Simulation summary

1. cubic Ir₃W(111) (Pm3̄m), 6.7-Å-thick slab: DFT-r2SCAN work function Φ 5.38 eV
2. tetragonal Ni₄Pd₄Pt (I4/mmm), cobalt-for-nickel substitution, sublattice concentration 1/12: DFT-r2SCAN substitution energy E_sub -0.14 eV
3. La2Zr2O5Te2 (I4/mmm), neutral O vacancy (4-fold site), 33-atom cell: DFT-HSE06 theoretical max. energy gap near EF 1.339 eV, theoretical gap between the highest occupied and lowest unoccupied levels 1.339 eV
4. orthorhombic ZnCdS₂(010) (Pmc2₁), 6.9-Å-thick slab: DFT-r2SCAN ionisation energy 6.12 eV
5. monoclinic Zn₉Ru₂La₃ (C2/m), neutral ruthenium-on-lanthanum antisite defect (17-fold site), 28-atom supercell: r2SCAN+rVV10 density of states within about 0.4 eV of the Fermi energy 0.551 states/eV per atom
6. Mn5ZnGa4 (P4/mmm), Ge substituting for Ga (site 1 of 2), 5% Ge: DFT-PBEsol density of states within about 0.4 eV of the Fermi energy 0.567 states/eV per atom, near-EF spin polarization -30.48 %, total magnetic moment per cell 60.97 μ_B, maximum spin magnetic moment on a single atom 2.578 μ_B
7. triclinic magnesium tetraphosphide (P1̄), lead-for-phosphorus substitution (4-fold site), sublattice concentration 1/24: DFT-HSE06 (remark: doubtful: a hybrid seldom loses a moment, so this one has probably kept a false state from its start) theoretical max. energy gap near EF 0.270 eV, theoretical gap between the highest occupied and lowest unoccupied levels 0.000 eV, total magnetic moment per cell 0.000 μ_B, maximum spin magnetic moment on a single atom 0.000 μ_B
8. orthorhombic Si₂Te (Cmcm), freestanding sheet, 3-layer-thick film: r2SCAN+rVV10 density of states within about 0.2 eV of the Fermi energy 0.073 states/eV per atom
9. trigonal SnCsSbBr₆ (P312): DFT-PBEsol bulk elastic modulus 10 GPa
10. hexagonal RhBa₃C₃N₃(0001) (P6₃/m), 11.5-Å-thick slab: DFT-HSE06 ionisation energy 1.86 eV
11. alpha-tin monoxide, boron-for-tin substitution, sublattice concentration 1/16: r2SCAN+D3(BJ) unit-cell edge length a 3.783 Å, unit cell dimension c 4.775 Å, average distance from the dopant site to its 4 nearest neighbors 1.730 Å, relative change in volume per atom -0.792 %
12. orthorhombic InSnAuSe₃(010) (Cmcm), 13.9-Å-thick slab: GAM ionisation energy 4.90 eV
13. CrAu6In (P4/mmm), neutral Au-on-In antisite, 32-atom cell, from the pure elements: DFT-PBEsol (remark: not the ground state) defect formation enthalpy ΔHf 0.31 eV
14. monoclinic Ga₄AuAgPt₂ (Pm): r2SCAN+SOC density of states within about 0.4 eV of the Fermi energy 0.257 states/eV per atom
15. rhombohedral Al₂AsSb(010) (R3̄m), 9.5-Å-thick slab: optB88-vdW (remark: doubtful: it includes the strain energy of another functional's geometry) E_surf 0.71 J/m²
16. rhombohedral Mo₃V₃Si₂ (R32): DFT (LDA) density of states within about 0.4 eV of the Fermi energy 0.522 states/eV per atom
17. monoclinic Al₃Ga₃ScN₇ (Cm), neutral aluminum vacancy defect (site 3 of 3), 42-atom supercell: DFT-PBEsol theoretical max. energy gap near EF 2.049 eV, theoretical gap between the highest occupied and lowest unoccupied levels 0.113 eV
18. L21 Ru₂TiGe(110), 8.5-Å-thick slab: DFT-HSE06 density of states within about 0.2 eV of the Fermi energy 0.289 states/eV per atom
19. tetragonal AuZrGe₂ (P4/nmm), aluminum-for-germanium substitution (next to 4 Ge and 4 Zr), sublattice concentration 1/16: DFT-HSE06 density of states within about 0.4 eV of the Fermi energy 0.369 states/eV per atom
20. trigonal SnBa₂Te₃ (P3̄m1), neutral interstitial lithium, 24-atom cell, chemical potentials of the pure elements: DFT-HSE06 (remark: doubtful: it includes the strain energy of another functional's geometry) defect formation enthalpy ΔHf -0.01 eV
21. orthorhombic Cs₂Te₃(110) (Cmc2₁), 20.6-Å-thick slab: DFT-r2SCAN average nearest-neighbor distance ⟨dNN⟩ 3.209 Å, distance between the top and bottom atomic planes of the slab 20.26 Å, min. internuclear distance 2.765 Å
22. PdTeO3 (P21/m), N substituting for O (3-fold site), 1 in 18: DFT-r2SCAN total magnetic moment per cell 1 μ_B, maximum spin magnetic moment on a single atom 0.445 μ_B
23. rhombohedral SnZnRh₄Sc₂ (R3̄m), indium-for-zinc substitution, sublattice concentration 1/4: DFT-r2SCAN density of states within about 0.4 eV of the Fermi energy 0.405 states/eV per atom
24. rhombohedral Sn₄AuNi₂ (R3̄m), zinc-for-nickel substitution, sublattice concentration 1/8: DFT-PBEsol density of states within about 0.4 eV of the Fermi energy 0.388 states/eV per atom
25. SrTiF6 (R-3m): DFT (LDA) hole conductivity effective mass (directional harmonic mean) 2.857 m_0
26. AgIn4Bi (Pm), Pb substituting for In (site 3 of 4), 6.25% Pb: DFT-PBEsol (remark: doubtful: the cells may differ in a second way, such as a distortion that only some of them made, so their differences needn't come from the stated change) unit-cell edge length a 6.620 Å, b-axis lattice constant 3.475 Å, unit cell dimension c 6.658 Å, average distance from the dopant site to its 12 nearest neighbors 3.488 Å, relative change in volume per atom 0.904 %
27. monoclinic MoTa₆C₇ (C2/m), hafnium-for-tantalum substitution (site 1 of 3), sublattice concentration 1/18: DFT-HSE06 (remark: doubtful: the cell isn't fully relaxed) density of states within about 0.4 eV of the Fermi energy 0.265 states/eV per atom
28. PdRh₂La₂, (100)-oriented film, approximately 9 Å thick, indexed in the unit cell of the ordered structure: DFT-HSE06 work function Φ 2.98 eV
29. monoclinic Cr₅KS₈ (C2/m), neutral sulfur vacancy defect (site 1 of 4), 28-atom supercell: DFT-r2SCAN (remark: not the ground state) total magnetic moment per cell 32 μ_B, maximum spin magnetic moment on a single atom 3.238 μ_B
30. trigonal KCs₂I₃(112̄0) (P3̄m1), 5.2-Å-thick slab: EV93 ionisation energy 5.14 eV
31. monoclinic TiCsTe₂(001) (C2/c), 11.8-Å-thick slab: DFT-HSE06 maximum spin magnetic moment on a single atom 1.035 μ_B
32. hexagonal InPtU (P6̄2m): DFT-PBEsol density of states within about 0.4 eV of the Fermi energy 2.126 states/eV per atom, near-EF spin polarization 74.24 %, maximum spin magnetic moment on a single atom 1.926 μ_B